Computed values

Within r2SCAN, tetragonal NaZnP (No. 129) (at 300 K) is found to have a lattice thermal conductivity of 3.1 W/(m K), an isotopically pure lattice thermal conductivity of 3.2 W/(m K), a lattice thermal conductivity in 100 nm grains of 2.4 W/(m K), a lattice thermal diffusivity of 1.5 mm²/s, an isochoric heat capacity of 2.08 MJ/(m³ K) and a heat capacity weighted anharmonic linewidth percent of frequency of 3.2.